According to HSE, oxygen vacancy in 3:1:2 amorphous In-Sn-Zn oxide (In:Sn:Zn cation ratio) (mean over 3 sites with 2 In + 1 Sn around the O site, Fermi level at the conduction band minimum, against ½O2) (remark: a learned potential made the glass; not checked against measurements) has a formation energy (charge +2) of 1.74 eV.

At the HISS level, N on O's site near the interface of Al2O3 on Al0.25Ga0.75N(0001) (1.0 Å into the amorphous Al2O3 from interface 1, the Ga face, (0001), of Al0.25Ga0.75N against Al2O3, at a site bonded to 2 Al + 1 Ga, Fermi level at the VBM of Al0.25Ga0.75N, against N2 molecules and O2 molecules) (remark: one site in one model; not converged with the cell's size; not checked against measurements) shows a formation energy (charge +1) of 3.60 eV.

At the r2SCAN+rVV10//rev-vdW-DF2 level, CH2C adsorbed on Ir(111) precovered with 3.9 C per nm² (1.03 nm² cell) (remark: the same calculation in rev-vdW-DF2 missed its lab check on clean surfaces; the search may have missed a lower arrangement of the layer) shows a formation energy (against CH4(g) and H2(g)) of 1.92 eV and a change in adsorption energy from the clean surface (positive if weaker) of 0.51 eV.

At the HSE level, near-interfacial H_i defect in an a-La₂O₃/a-SiO₂ stack (5.5 Å into the amorphous La2O3 from interface 1, bonded to 1 La + 1 O at charge +2, bonded to 4 La at charge -1, Fermi level at the VBM of amorphous La2O3, against H2 molecules) (remark: one site in one model; not checked against measurements) shows a formation energy (charge +2) of -3.61 eV.